Simulation summary

| formula | symmetry | theory | remark | formation energy [eV/atom] |
|---|---|---|---|---|
| Rb$_2$LiAlH$_6$ (rubidium lithium aluminum hydride) | Fm$\bar{3}$m, No. 225 | r2SCAN+D4+SOC | doubtful: it includes the strain energy of another functional's geometry | -0.4 |
| BaSrCo4P8 | P4/mmm | r²SCAN | - | -0.7 |